Computed values

TmFe₂Al in Pnma; GGA-PBE; average volume per atom 16.6 Å3/atom